{"compound": "ZnInGaO4", "space_group": "R3m", "system": "Ta on Zn's site, ordered model, charge +3, no free-carrier scattering, 1e20 defects/cm³, 300 K, relaxation-time approximation", "method": "r²SCAN + T-matrix and Boltzmann transport", "remark": "this method missed its lab check on dopants that give free carriers; the defect's scattering is probably a little low; the real, disordered material conducts heat much less well", "phonon frequency (below which 50% of the heat is carried) [THz]": 1.3, "phonon mean free path (below which 50% of the heat is carried) [nm]": 300}
{"compound": "Ru", "space_group": "P63/mmc", "system": "under a constant hydrostatic tension of 2 GPa, in tension along [2-1-10], other stresses relaxed, stress and strain counted from the hydrostatic state", "method": "DFT-r2SCAN", "true tensile stress (at 13.8% tensile strain) [GPa]": 29.7, "true tensile stress (at 15% tensile strain) [GPa]": 28.1}
{"compound": "amorphous SiO2 with 4.1 OH/nm²", "system": "band of the bend of OH bonded to Si (mixed with the Si-O stretch of OH bonded to Si; one mode per cell) at the reacting site after the step O-H* + O-SiCl3* → (O)2SiCl2* + HCl (earlier: SiCl4 binds at O-H and loses Cl as HCl), in-plane cell area of 1.5 nm²", "method": "r²SCAN+rVV10", "remark": "one small patch, and a learned potential made the glass; the product may have lower forms", "share of the named motion in the band [%]": 50}